First-principles data

We ran harmonic transition-state theory on RPBE//rev-vdW-DF2 on the reaction Ni(iPr-dad)2* → Ni(iPr-dad)* + iPr-dad* on Si-terminated NiSi2(111) (iPr-dad: 1,4-diisopropyl-1,4-diazabutadiene) (remark: the path may rise further; only an estimate, as no saddle converged) and found that its log10 of the backward rate constant in site⁻¹ s⁻¹ at 300 °C and unit coverages is -15.6 and its log₁₀ of the surface reaction probability per collision from the gas phase at 300 °C is -19.1.
We ran DFT-PBEsol on cubic indium monophosphide (F-43m) (in tension along [100], other stresses relaxed) and found that its tensile stress (true) at 15% extension is 10.5 GPa, its tensile stress (true) at 17.5% extension is 12.3 GPa, its tensile stress (true) at 20% extension is 13.9 GPa, its tensile stress (true) at 22.5% extension is 15.4 GPa, its tensile stress (true) at 25% extension is 16.5 GPa and its tensile stress (true) at 27.5% extension is 17.3 GPa.
When CH3CHCH2* dissociation to CH2CHCH2* + H* at the (211) surface of iridium is calculated with harmonic transition-state theory on RPBE//rev-vdW-DF2, the log10 of the forward rate coefficient in s⁻¹ at 200 °C is 11.1, the log10 of the forward rate coefficient in s⁻¹ at 300 °C is 11.4, the log10 of the forward rate coefficient in s⁻¹ at 400 °C is 11.6, the log10 of the backward rate constant in site⁻¹ s⁻¹ at 300 °C and unit coverages is 4.6 and the log₁₀ of the surface reaction probability per collision from the gas phase at 300 °C is 0.0.
We ran TASK on r2SCAN geometries on bismuth-doped SiGe (F-43m) with a dopant concentration of 8.7×10²⁰ atoms/cm³ (3.7% of the silicon replaced) (ordered alloy, periodic array of neutral dopants, at the undoped r2SCAN lattice, no spin-orbit coupling) (remark: the same calculation in HSE06 missed its lab check) and found that its m*e,opt is 0.382 m_e and its intraband plasma frequency is 1.77 eV.
When Ru(chd)(CO)3 adsorbed on Ru(10-11) (chd: 1,3-cyclohexadiene) is calculated with rev-vdW-DF2 (remark: some starts fell apart, so it may be short-lived), the C–H bond distance in the adsorbate is 1.17 Å and the longest carbon-oxygen bond length in the adsorbate is 1.31 Å.
We ran transition-state theory on rev-vdW-DF2//r2SCAN+rVV10 on Mo(CO)6 adsorbed on a full inhibitor layer of 1,2,4-triazole (bound by triazole + OH* → C2H2N3* + H2O; 2.7 per nm²) on amorphous Al2O3 film surface with an areal OH density of 7.2/nm² (1.11 nm² cell) (remark: not checked against measurements; one patch of a glass that a learned potential made; the slab has a lower form; with estimated vibrations) and found that its molecular desorption activation energy from the local Arrhenius slope at 250 °C is 0.53 eV, its log10 of the molecular desorption rate constant in s⁻¹ at 150 °C is 10.1, its log10 of the molecular desorption rate constant in s⁻¹ at 250 °C is 11.4 and its log10 of the molecular desorption rate constant in s⁻¹ at 350 °C is 12.1.
We ran ωB97M-V//r2SCAN+rVV10 on the reaction O-H* + SiH2(NEt2)2 → O-SiH2(NEt2)* + HNEt2 (first ligand exchange) on low-cristobalite SiO2(101) with 4.9 single silanol groups per square nanometre (1.63 nm² cell) (remark: r2SCAN+rVV10 missed its lab check on barriers) and found that its activation energy from the adsorbed state is 0.23 eV, its saddle-point energy relative to the separated reactants is -0.81 eV, its energy barrier of the reverse surface reaction, from adsorbed products is 0.66 eV and its overall kinetic barrier for reaction and desorption (largest cumulative climb between any state and a later one) is 0.45 eV.
We ran RPBE//rev-vdW-DF2 on the Al(C2H5)3 adsorbate on the Al/Ir-terminated IrAl(110) facet (remark: the same calculation in rev-vdW-DF2 missed its lab check; a bond is so stretched that an adsorbate may be little more than its pieces; some starts fell apart, so it may be short-lived) and found that its adsorption energy (negative values indicate binding) is -0.58 eV and its ΔEf (vs. Al(s), CH4(g), H2(g)) is 4.38 eV.
When an O atom (bonded to 1 In and 3 Zn; 3.64 Å from the defect) at an O vacancy (charge +2; the missing O was bonded to 2 Ga and 1 Zn; nearest metals Zn at 1.7 Å, Ga at 2.6 Å, Ga at 2.8 Å, Ga at 3.6 Å and Ga at 3.7 Å) in low-density amorphous structure of InGaZnO4 at 5.24 grams per cubic centimetre is calculated with DFT-r2SCAN (remark: such values missed their lab check; a learned potential made the glass; includes a lasting rearrangement of the glass), the ¹⁷O quadrupolar coupling constant C_Q is 1.59 MHz and the electric field gradient asymmetry parameter is 0.56.
When the gas-phase reaction Ir(EtCp)(CO)2 → Ir(CO)2 + EtCp is calculated with RPBE//PBE0-D3(BJ) (remark: not checked against measurements; spin-orbit coupling is treated only roughly), the enthalpy change for the reaction at 298 K is 313.9 kJ mol⁻¹.
When the reaction H2O(g) → OH* + H* (dissociative adsorption) at two neighbouring atoms of a step's edge (bare Si and bare Si) on 4H-SiC(000-1) with single-bilayer steps and hydrogen passivation everywhere but the reaction site (2.62 nm² cell) is calculated with HSE06-D3(BJ)//r2SCAN+rVV10 (remark: not checked against measurements; a structure isn't fully relaxed; its electronic state is in doubt), the ΔE_rxn from the separated reactants to the product is -4.11 eV.
When the reaction Ge-S + H2O → Ge-OH + H-S of one molecule with one Ge-S bond in amorphous GeS2 (at one 2.26 Å bond picked as typical, with the attacked Ge bonded to 4 S, and the leaving S to 2 Ge at an angle of 82° to the bond, before the molecule comes) is calculated with r2SCAN+rVV10 (remark: a learned potential made the glass), the Bader effective charge of the Ge being attacked is 1.39 e and the atoms-in-molecules (AIM) net charge of the leaving sulfur is -0.71 e.
When the ISF on (111) in a chemically disordered fcc Cu0.25Au0.75 alloy (without segregation) is calculated with RPBE on r2SCAN geometries (remark: the same calculation in r2SCAN missed its lab check), the SFE is 38.8 mJ/m².
We ran ωB97M-V//ωB97X-D3(BJ) on the gas-phase dissociation GeCl2(NEt2) → GeCl2 + NEt2 (remark: not checked against measurements) and found that its 0 K bond dissociation energy is 1.13 eV.
We ran DFT-r2SCAN on substitutional C neighboring a C interstitial (C_Si–C_i) in c-elemental silicon (charge 0, D2d symmetry) (remark: the ground state's spin is unsure) and found that its C–C bond length at the defect (64-site supercell, single k-point) is 1.429 Å and its net μ_spin is 2 μB.
We ran DFT-r2SCAN on substitutional Li (Li_C) in diamond (carbon) (charge +1, 2 unpaired electrons, Li relaxed off the site) (remark: rough, as an atom is too loosely held to be harmonic) and found that its longitudinal force constant between Li and each of the 3 nearest C atoms neighboring it or its starting site is 13.9 eV/Å² and its Li–C bond-stretching force constant (4th closest C atom among the neighbours of Li and of its original site) is 2.2 eV/Å².
We ran PW6B95-D3(BJ)//ωB97X-D3(BJ) on the gas-phase protolysis WOF4 + HCl → WOClF3 + HF (remark: the same calculation in ωB97M-V missed its lab check on transition metals' reaction enthalpies) and found that its molar reaction enthalpy ΔrH at T = 298 K is 22.8 kJ mol⁻¹.
When the sublimation 1/2 Cu2(C10H21N2)2(s) → CuC10H21N2(g) (C10H21N2 has SMILES CCC(C)N=C(C)[N-]C(C)CC) (molecular crystal, space group C2/c, 2 formula units per primitive cell, an ordered model of a disordered crystal) is calculated with rev-vdW-DF2 (remark: this method missed its lab check on differences between like compounds; the crystal's structure is less sure, from a coarse mesh), the zero-point energy contribution to the sublimation enthalpy is -6.8 kJ mol⁻¹.
When Heusler Cu2ZrIn is calculated with PBEsol + Boltzmann transport with electron-phonon scattering (remark: the same calculation in r2SCAN missed its lab check), the intrinsic (phonon-limited) resistivity ρ at 295 K is 15.3 μΩ·cm and the phonon-limited electron mean free path at 295 K, calculated as ρλ divided by the phonon-limited resistivity is 8.39 nm.
We ran HSE06 ΔSCF on r2SCAN geometries on an O atom (neighbours Zn at 1.91 Å (which has 4 O), In at 2.09 Å (5 O), In at 2.16 Å (6 O), Ga at 2.31 Å (4 O); 2.34 Å from the defect) at an O vacancy (charge 0; the missing O was bonded to 1 In, 1 Ga and 2 Zn; nearest metals In at 1.5 Å, Ga at 1.8 Å, Zn at 1.8 Å, Zn at 2.8 Å and Ga at 3.7 Å) in In-Ga-Zn oxide (amorphous, 2:1:1 metal atomic ratio) (remark: not checked against measurements; a learned potential made the glass) and found that its O 1s binding energy relative to the average for oxygen in the defect-free film is 0.02 eV.
When the surface reaction BO(ads) → B(ads) + O(ads) on Si-terminated t-MoSi2(112), t = tetragonal is calculated with r2SCAN+rVV10//rev-vdW-DF2 (remark: not checked against measurements; the surface itself rearranges; an adsorbed atom has sunk below the surface), the reaction energy with each species adsorbed separately is 0.23 eV.
When e + SiF2ClBr → Br + SiF2Cl+ + 2e (dissociative ionization, gas phase) is calculated with PBE0-D3(BJ)//ωB97X-D3(BJ) (remark: not checked against measurements), the 0 K thermochemical threshold energy is 12.73 eV.
We ran HSE06 on r2SCAN geometries on an O atom (neighbours In at 2.11 Å (which has 7 O), In at 2.13 Å (5 O), In at 2.17 Å (4 O), In at 2.27 Å (7 O); 2.96 Å from the defect) at an O vacancy (charge +1; the missing O was bonded to 3 In and 1 Ga; nearest metals In at 2.1 Å, In at 2.2 Å, In at 2.5 Å, Ga at 3.2 Å and Ga at 3.2 Å) in amorphous In-Ga oxide (In:Ga = 1:1) (remark: a learned potential made the glass; this form is never the stable one in HSE06) and found that its spin-up minus spin-down s-electron count in the atomic PAW sphere is 0.009 electrons and its p component of the local spin magnetization in the PAW sphere is 0.056 electrons.
When the gas-phase reaction W(OEt)5 → W(OEt)4 + OEt is calculated with a collision-limit estimate on r2SCAN-D4//PBE0-D3(BJ) (remark: not checked against measurements), the upper-bound log10 k(p→∞) at 200 °C, with k in s⁻¹ is -14.3, the upper-bound log10 k(p→∞) at 300 °C, with k in s⁻¹ is -8.4 and the upper-bound log10 k(p→∞) at 400 °C, with k in s⁻¹ is -4.2.
When an O atom (bonded to 1 In and 2 Ga; to 2 In and 2 Ga without the defect; 1.44 Å from the defect) at interstitial H (charge +1; as a hydroxyl; nearest metals Ga at 2.5 Å, Ga at 2.5 Å, In at 2.6 Å, Ga at 2.7 Å and In at 3.1 Å) in In-Ga-Zn oxide (amorphous, 2:2:1 metal atomic ratio) is calculated with DFT-r2SCAN (remark: not checked against measurements; a learned potential made the glass; without the cell's charged background, about 0.2 eV higher per unit of positive charge; with the core hole its sign may differ), the ΔEB(O 1s, initial state) with respect to the pristine-film O average is -0.24 eV and the initial-state O 1s core-level binding energy shift relative to the same atom in the defect-free structure is 0.14 eV.
When O-site As (As_O) in monoclinic hafnium(IV) oxide (on the 4e site with 3 Hf + 1 O neighbours at a mean 2.19 Å) is calculated with r2SCAN with HSE06 band edges (remark: an unsure finite-size correction; the host's gap may be too narrow; this method missed its lab check), the E(5+/3+) - E_VBM is 1.84 eV and the E_CBM - E(5+/3+) is 3.85 eV.
We ran ωB97X-D3(BJ) on gaseous OsI2 (name: osmium diiodide) and found that its stockholder (Hirshfeld) charge on Os is 0.22 e, its Hirshfeld charge per I atom is -0.11 e, its Hirshfeld spin population ρ_spin(Os) is 3.40 and its Hirshfeld spin population on each I atom is 0.30.
We ran BEEF-vdW on rescaled rev-vdW-DF2 geometries on diffusion of subsurface S toward the Ni/Si-terminated NiSi(111) surface (axes b < a < c, 1.3 S atoms/nm², from its most stable site up to 2.15 Å deep to that on the surface) (remark: not checked against measurements; a whole plane shifted sideways, so it may depend on the slab's size; metastable, as a structure with a displaced host atom lies over 1 eV lower; the saddle leads to a state with a displaced host atom) and found that its overall activation barrier Ea (not ZPE-corrected) is 0.03 eV.
When O-site C neighboring an O vacancy (C_O–V_O) in monoclinic zirconium(IV) oxide (charge -1, spin 1/2, on the O site with 4 Zr at a mean 2.21 Å and the O site with 3 Zr at a mean 2.09 Å, about C1 symmetry, nucleus: Zr with 6 O at 2.10 to 2.30 Å and 1 C at 2.19 Å, 6.19 Å from the atom with the most spin) is calculated with DFT-HSE06 (remark: hardly checked against measurements for such a metal; the orbital term is left out, and may be large; the isotropic part lacks core polarization), the Zr-91 spin-dipolar hyperfine constant A_dip (A∥ = A_iso + 2A_dip) is -1.38 MHz.
We ran r2SCAN+rVV10//rev-vdW-DF2 on the reaction Al(N(CH3)2)3I* → Al(N(CH3)2)2I* + N(CH3)2* on Al-terminated γ-TiAl(110) (remark: the same calculation in rev-vdW-DF2 missed its lab check; the slab's lower magnetic state isn't used) and found that its barrier height from the adsorbed reactant to the transition state is 0.61 eV.
We ran DFT-PBEsol on cubic copper (Fm-3m) (in tension along [221], other stresses relaxed) (remark: the same calculation in r2SCAN missed its lab check) and found that its ideal tensile strength (ITS, first local maximum in true stress) is 7.12 GPa.
We ran ωB97M(2)//PBE0-D3(BJ) on the gas-phase reaction NbFCl4 → NbCl4 + F (remark: not checked against measurements) and found that its BDE at 298 K is 440.7 kJ mol⁻¹.